Calculated properties

| compound | case | method | remark | result |
|---|---|---|---|---|
| clean (001) surface of C54-TiSi2 | reaction Ru(C6H6)(chd) → C12H13Ru* + H* (by C-H scission; Ru(C6H6)(chd) = (benzene)(1,3-cyclohexadiene)ruthenium), 1.57 nm² surface unit cell | r2SCAN+rVV10 | the slab has a lower form | C-H distance at the transition state (a bond that the reaction breaks) 1.69 Å; lower bound on the transition state's imaginary frequency 435 cm-1; zero-point correction to the transition-state energy (relative to the separated reactants) -0.18 eV |
| bare Pt(111) surface | reaction Hf(MeCp)2Me(OMe) → C14H19HfO* + H* (by C-H scission; Hf(MeCp)2Me(OMe) = methoxo(methyl)bis(methylcyclopentadienyl)hafnium), 1.07 nm² surface unit cell | r2SCAN+rVV10 | its electronic state is in doubt | C-H distance at the transition state (a bond that the reaction breaks) 1.40 Å; lower bound on the transition state's imaginary frequency 826 cm-1 |
| bare Ru(0001) surface | reaction C6H15O3Si* → C6H14O3Si + H* at a full inhibitor layer of trimethoxy(propyl)silane (bound by Si(nPr)(OMe)3 → SiC6H15O3* + ½ H2; 1.9 per nm²), 1.57 nm² surface unit cell | r2SCAN+rVV10 | - | C-H distance at the transition state (a bond that the reaction breaks) 1.55 Å; C-Ru distance at the transition state (a bond that the reaction breaks) 2.13 Å; O-Ru distance at the transition state (a bond that the reaction breaks, shorter of two) 2.30 Å; O-Ru distance at the transition state (a bond that the reaction breaks, longer of two) 2.30 Å; lower bound on the transition state's imaginary frequency 900 cm-1; zero-point correction to the activation barrier -0.14 eV |
| bare Co(0001) surface | reaction Hf(OiPr)4 → C12H27HfO4* + H* (by C-H scission; Hf(OiPr)4 = tetraisopropoxohafnium), 1.47 nm² surface unit cell | r2SCAN+rVV10 | - | C-H distance at the transition state (a bond that the reaction breaks) 1.59 Å; lower bound on the transition state's imaginary frequency 717 cm-1 |
| bare Cu(111) surface | reaction Ru(acac)3 → C15H20O6Ru* + H* (by C-H scission; Ru(acac)3 = tris(acetylacetonato)ruthenium), 1.48 nm² surface unit cell | r2SCAN+rVV10 | - | C-H distance at the transition state (a bond that the reaction breaks) 1.59 Å; lower bound on the transition state's imaginary frequency 1043 cm-1 |
| bare Mo(110) surface | reaction CoCp2 → C10H9Co* + H* (by C-H scission; CoCp2 = bis(cyclopentadienyl)cobalt), 1.12 nm² surface unit cell | r2SCAN+rVV10 | crowded by its periodic images | C-H distance at the transition state (a bond that the reaction breaks) 1.58 Å; lower bound on the transition state's imaginary frequency 995 cm-1; zero-point correction to the transition-state energy (relative to the separated reactants) -0.28 eV |
| bare TiC(100) surface | reaction Hf(NMe2)4 → C8H23HfN4* + H* (by C-H scission; Hf(NMe2)4 = tetrakis(dimethylamido)hafnium), 1.21 nm² surface unit cell | r2SCAN+rVV10 | - | C-H distance at the transition state (a bond that the reaction breaks) 1.47 Å; lower bound on the transition state's imaginary frequency 1023 cm-1 |
| bare Ta(110) surface | reaction SiMe3(NMe2) → C5H14NSi* + H* (by C-H scission; SiMe3(NMe2) = (dimethylamino)trimethylsilane), 1.23 nm² surface unit cell | r2SCAN+rVV10 | - | C-H distance at the transition state (a bond that the reaction breaks) 1.33 Å; lower bound on the transition state's imaginary frequency 722 cm-1; zero-point correction to the transition-state energy (relative to the separated reactants) -0.10 eV |
| distorted bare cubic TaN(100) surface | reaction Si(nPr)(OMe)3 → C6H15O3Si* + H* (by C-H scission, on the surface's metal atoms; Si(nPr)(OMe)3 = trimethoxy(propyl)silane), 1.54 nm² surface unit cell | r2SCAN+rVV10 | a structure isn't fully relaxed; its electronic state is in doubt; the ideal slab's distortion is peculiar to this cell | C-H distance at the transition state (a bond that the reaction breaks) 1.49 Å; lower bound on the transition state's imaginary frequency 755 cm-1; zero-point correction to the transition-state energy (relative to the separated reactants) -0.07 eV |
| bare W(110) surface | reaction Ru(acac)3 → C15H20O6Ru* + H* (by C-H scission; Ru(acac)3 = tris(acetylacetonato)ruthenium), 1.48 nm² surface unit cell | r2SCAN+rVV10 | crowded by its periodic images | C-H distance at the transition state (a bond that the reaction breaks) 1.42 Å; lower bound on the transition state's imaginary frequency 1029 cm-1 |
| W-terminated WC(0001), bare | reaction Hf(NEtMe)4 → C12H31HfN4* + H* (by C-H scission; Hf(NEtMe)4 = tetrakis(ethylmethylamido)hafnium), 0.88 nm² surface unit cell | r2SCAN+rVV10 | crowded by its periodic images | C-H distance at the transition state (a bond that the reaction breaks) 1.45 Å; lower bound on the transition state's imaginary frequency 1089 cm-1; zero-point correction to the transition-state energy (relative to the separated reactants) -0.16 eV |